Calculated properties

crystal & space group & case & theory & remark & γ$_{surf}$ [J m-2] \\
\hline
rhombohedral ordered KCl$_{0.5}$Br$_{0.5}$ & #166 & (10-10)-oriented surface, 3.8 Å film & MACE-MPA-0 (machine-learned potential) & - & 0.27 \\
trigonal TaGeSi & #153 & (0001)-oriented surface, 8.9 Å film & GGA-PBE & doubtful: it includes the strain energy of another functional's geometry & 2.01 \\
rhombohedral ordered Hf$_{0.5}$Zr$_{0.5}$C & #166 & (10-10)-oriented surface, 5.7 Å film & GGA-PBE & doubtful: it includes the strain energy of another functional's geometry & 3.82 \\
orthorhombic Si$_{2}$C & #44 & (100)-oriented surface, 4.8 Å film & GGA-PBEsol & doubtful: it includes the strain energy of another functional's geometry & 2.08 \\